Simulation summary

DFT-r2SCAN run on OsRb2O4(101) surface (I-42m, #121), thickness t = 15.2 Å finished: IP = 4.21 eV